First-principles data

compound, symmetry, system, method, result
orthorhombic Ti2O3F, Imm2, -, r²SCAN, formation energy from the elements -3.28 eV per atom
tetragonal Th3MnSb4N2, P4/nmm, -, r²SCAN, theoretical density 8.57 g/cm3; energy relative to competing phases 8 meV atom⁻¹; cohesive energy E_c 5.30 eV per atom; density of states at the Fermi energy 0.20 per eV per atom
tetragonal Ca5Mn4O9, I4/mmm, -, r²SCAN+U, theoretical density 4.16 g/cm3
tetragonal Gd2Pd2Bi, P4/mbm, -, r²SCAN, formation energy from the elements -0.89 eV per atom
trigonal Mn2CuBe6, P-3m1, no spin, r²SCAN, cell volume per atom 8.6 Å³ per atom
hexagonal CsLaFeO3, P63/mmc, -, r²SCAN+U, total magnetic moment per atom 0.00 μ_B/atom
hexagonal CsLi2Ba2MgF9, P63/mmc, compare: mixture, RPBE against the same mixture, E_RPBE(compound) − E_RPBE(competing-phase mixture) 29 meV atom⁻¹
monoclinic Cs2NiCoO4, C2, -, r²SCAN+U, total magnetic moment per atom 0.00 μ_B/atom